First-principles data

amorphous InGaZnO4 with an amorphous SiO2 overlayer (model #2), O vacancy with 2 N in place of 2 O beside it (charge +6; 4.0 Å into the amorphous InGaZnO4 from the interface; nearest its centre are N at 1.0 Å, N at 1.0 Å and O at 2.6 Å) in a stack | PBEsol on HSE06 geometries (remark: atoms' shifts narrowly missed their lab check; one small model of the interface; includes a wider rearrangement of the stack; an unsure alignment; atoms move off their sites; the defect has rebonded away from its first site) | initial-state Ga 2p binding-energy shift caused by the defect (one atom 3.2 Å from the defect's centre, the lower in value of 2 sorts there): 0.60 eV | initial-state Ga 2p binding-energy shift caused by the defect (one atom 3.2 Å from the defect's centre, the higher in value of 2 sorts there): 1.11 eV | initial-state In 3d binding-energy shift caused by the defect (one atom 3.5 Å from the defect's centre): 1.89 eV | initial-state Zn 2p binding-energy shift caused by the defect (one atom 3.6 Å from the defect's centre): 1.06 eV | initial-state O 1s binding-energy shift caused by the defect (one atom 3.7 Å from the defect's centre): 1.11 eV | initial-state Zn 2p binding-energy shift caused by the defect (one atom 3.7 Å from the defect's centre): 1.04 eV
SiO2 on the polar planes of GaN, O vacancy with added H (charge -1; 0.9 Å into the amorphous SiO2 from the interface at the Ga face (0001) of GaN; nearest its centre are H at 0.0 Å, Ga at 1.5 Å and O at 2.5 Å) in a stack | PBEsol on HSE06 geometries (remark: atoms' shifts narrowly missed their lab check; one small model of the interface; atoms move off their sites) | initial-state Ga 2p binding-energy shift caused by the defect (one atom 3.6 Å from the defect's centre, the lower in value of 2 sorts there): -0.57 eV | initial-state Ga 2p binding-energy shift caused by the defect (one atom 3.6 Å from the defect's centre, the higher in value of 2 sorts there): -0.40 eV
amorphous InGa3Zn2O8 capped with amorphous Al2O3, N on O's site with added H (charge 0; 1.0 Å into the amorphous InGa3Zn2O8 from the interface; nearest its centre are H at 0.5 Å, N at 0.5 Å and Ga at 2.1 Å) in a stack | PBEsol on HSE06 geometries (remark: atoms' shifts narrowly missed their lab check; one small model of the interface) | initial-state Ga 2p binding-energy shift caused by the defect (one atom 2.1 Å from the defect's centre): -0.07 eV | initial-state Zn 2p binding-energy shift caused by the defect (one atom 2.1 Å from the defect's centre): 0.03 eV | initial-state Al 2p binding-energy shift caused by the defect (one atom 2.1 Å from the defect's centre): -0.01 eV | initial-state O 1s binding-energy shift caused by the defect (one atom 2.5 Å from the defect's centre): 0.07 eV | initial-state O 1s binding-energy shift caused by the defect (mean over 2 atoms 2.8 Å from the defect's centre): -0.07 eV | initial-state O 1s binding-energy shift caused by the defect (one atom 3.0 Å from the defect's centre): 0.00 eV
amorphous Al2O3 on the (-201) surface of β-Ga2O3, O vacancy (charge 0; 6.0 Å into the β-Ga2O3 from the interface; nearest its centre are Ga at 1.5 Å, Ga at 2.0 Å and Ga at 2.1 Å) in a stack | PBEsol on HSE06 geometries (remark: atoms' shifts narrowly missed their lab check; one small model of the interface; the glass has partly ordered) | initial-state Ga 2p binding-energy shift caused by the defect (one atom 1.5 Å from the defect's centre): -0.07 eV | initial-state Ga 2p binding-energy shift caused by the defect (one atom 2.0 Å from the defect's centre): 0.36 eV | initial-state Ga 2p binding-energy shift caused by the defect (one atom 2.1 Å from the defect's centre): 0.38 eV | initial-state Ga 2p binding-energy shift caused by the defect (one atom 2.2 Å from the defect's centre): 0.38 eV | initial-state O 1s binding-energy shift caused by the defect (one atom 2.5 Å from the defect's centre): 0.36 eV | initial-state O 1s binding-energy shift caused by the defect (mean over 2 atoms 2.6 Å from the defect's centre): 0.31 eV
Al0.25Ga0.75N/GaN(0001) with the Al0.25Ga0.75N coherently strained to the substrate, N vacancy (charge +3; 1.0 Å into the Al0.25Ga0.75N from the interface at the Ga face (0001) of GaN; nearest its centre are Ga at 2.4 Å, Ga at 2.4 Å and Ga at 2.4 Å) in a stack | PBEsol on HSE06 geometries (remark: atoms' shifts narrowly missed their lab check; one small model of the interface; the alloy is an ordered stand-in) | initial-state Ga 2p binding-energy shift caused by the defect (mean over 3 atoms 2.4 Å from the defect's centre): 1.92 eV | initial-state Ga 2p binding-energy shift caused by the defect (one atom 2.5 Å from the defect's centre): 1.76 eV | initial-state N 1s binding-energy shift caused by the defect (mean over 3 atoms 3.2 Å from the defect's centre, the 3rd highest in value of 3 sorts there): 1.14 eV | initial-state N 1s binding-energy shift caused by the defect (mean over 6 atoms 3.2 Å from the defect's centre, the 2nd highest in value of 3 sorts there): 1.26 eV | initial-state N 1s binding-energy shift caused by the defect (mean over 3 atoms 3.2 Å from the defect's centre, the highest in value of 3 sorts there): 1.33 eV | initial-state Al 2p binding-energy shift caused by the defect (one atom 3.2 Å from the defect's centre): 1.18 eV